Computed values

amorphous In-Ga-Zn oxide (In:Ga:Zn = 3:1:2), O atom (bonded to 2 In and 1 Ga; 3.10 Å from the defect) at an O vacancy (charge 0; the missing O was bonded to 2 In and 1 Ga; nearest metals Ga at 1.5 Å, In at 1.8 Å, In at 2.5 Å, Ga at 3.4 Å and Zn at 3.5 Å) by LAK on r2SCAN geometries (remark: such values missed their lab check; a learned potential made the glass) => ¹⁷O QCC (C_Q) 4.59 MHz
amorphous InGaZnO4 (cooled at 270 K/ps), O atom (bonded to 1 In and 3 Ga; to 1 In and 2 Ga without the defect; 2.65 Å from the defect) at an O vacancy (charge 0; the missing O was bonded to 1 Ga and 2 Zn; nearest metals Ga at 1.5 Å, Zn at 1.7 Å, Zn at 1.9 Å, Ga at 2.7 Å and Ga at 2.7 Å) by HSE06 on r2SCAN geometries (remark: such values missed their lab check; a learned potential made the glass; includes a lasting rearrangement of the glass) => ¹⁷O QCC (C_Q) 1.78 MHz
amorphous InGaZnO_x (In/Ga/Zn molar ratio 4/2/3), O atom (of a hydroxyl; neighbours Zn at 1.89 Å (which has 4 O), Zn at 1.93 Å (4 O); H at 0.977 Å; 0.98 Å from the defect) at interstitial H (charge +1; as a hydroxyl; nearest metals Zn at 2.4 Å, Zn at 2.5 Å, Zn at 2.6 Å, In at 2.8 Å and In at 3.6 Å) by LAK on r2SCAN geometries (remark: such values missed their lab check; a learned potential made the glass; includes a lasting rearrangement of the glass; the sign means little, as η is near 1) => ¹⁷O QCC (C_Q) -5.89 MHz, electric field gradient asymmetry parameter 0.87
amorphous In-Ga-Zn oxide (In:Ga:Zn = 1:3:6), O atom (bonded to 4 Zn at 1.90 to 2.03 Å), defect-free, quenched sample 4 by HSE06 on r2SCAN geometries (remark: such values missed their lab check; a learned potential made the glass) => ¹⁷O QCC (C_Q) -2.52 MHz
amorphous InGaZnO_x (In/Ga/Zn molar ratio 3/1/1), O atom (bonded to 1 In, 1 Ga and 1 Zn; 2.19 Å from the defect) at interstitial H (charge -1; as H on metal; nearest metals Zn at 1.7 Å, In at 1.9 Å, Zn at 2.5 Å, Ga at 3.0 Å and In at 3.1 Å) by LAK on r2SCAN geometries (remark: such values missed their lab check; a learned potential made the glass; usually not the lowest form at this charge) => ¹⁷O QCC (C_Q) 4.91 MHz
amorphous InGaZnO_x (In/Ga/Zn molar ratio 1/3/2), O atom (bonded to 1 Ga and 2 Zn at 1.80 to 2.00 Å), defect-free, melt-quenched sample 4 by LAK on r2SCAN geometries (remark: such values missed their lab check; a learned potential made the glass) => ¹⁷O QCC (C_Q) 4.83 MHz
amorphous Ga2O3 (a-Ga2O3), O atom (bonded to 3 Ga; 1.85 Å from the defect) at an O vacancy (charge +2; the missing O was bonded to 3 Ga; nearest metals Ga at 1.8 Å, Ga at 2.2 Å, Ga at 2.4 Å, Ga at 2.4 Å and Ga at 3.2 Å) by HSE06 on r2SCAN geometries (remark: such values missed their lab check; a learned potential made the glass; includes a lasting rearrangement of the glass) => ¹⁷O QCC (C_Q) 6.51 MHz
amorphous InGaZnO_x (In/Ga/Zn molar ratio 4/1/1), O atom (bonded to 2 In and 1 Zn at 1.89 to 2.14 Å), defect-free, melt-quenched sample 4 by r2SCAN with semicore states (remark: such values missed their lab check; a learned potential made the glass) => ¹⁷O QCC (C_Q) 4.14 MHz